{"formula": "InGa2TeSe2", "sg": "P1", "case": "neutral Te vacancy (next to 3 Ga), 36-atom cell, from the pure elements", "xc": "r²SCAN+D3(BJ)", "formation energy [eV]": 2.4}
{"formula": "Pt₂Cu₃Zn₃", "sg": "#47", "case": "neutral Zn-site vacancy (site 1 of 3), 32-site supercell, all Δμ = 0 relative to the elemental phases", "xc": "r²SCAN", "formation energy [eV]": 1.6}
{"formula": "Mg2ScPd3", "sg": "P4/mmm", "case": "neutral H interstitial, 24-atom cell, from the pure elements", "xc": "LDA", "remark": "doubtful: it includes the strain energy of another functional's geometry", "formation energy [eV]": -0.5}
{"formula": "Cd₃ZnSTe₃", "sg": "#38", "case": "neutral Te-site vacancy (next to 4 Cd), 32-site supercell, all Δμ = 0 relative to the elemental phases", "xc": "r²SCAN+SOC", "remark": "doubtful: it includes the strain energy of another functional's geometry", "formation energy [eV]": 1.8}
{"formula": "Ga₃Al₅As₈", "sg": "#6", "case": "neutral Al-site vacancy (site 3 of 5), 32-site supercell, all Δμ = 0 relative to the elemental phases", "xc": "GGA-PBEsol", "remark": "doubtful", "formation energy [eV]": 3.8}
{"formula": "Mo₂Re₂S₇Se", "sg": "#6", "case": "neutral Mo-site vacancy (next to 5 S and 1 Se), 24-site supercell, all Δμ = 0 relative to the elemental phases", "xc": "r²SCAN+D3(BJ)", "formation energy [eV]": 4.4}
{"formula": "In₅Ga₂AsSb₆", "sg": "#8", "case": "neutral Ga-site vacancy (next to 4 Sb), 42-site supercell, all Δμ = 0 relative to the elemental phases", "xc": "r²SCAN+D3(BJ)", "formation energy [eV]": 2.7}
{"formula": "Zr₆MnSn₂", "sg": "#189", "case": "neutral Zr-on-Sn antisite defect, 27-site supercell, all Δμ = 0 relative to the elemental phases", "xc": "GGA-PBEsol", "formation energy [eV]": 1.9}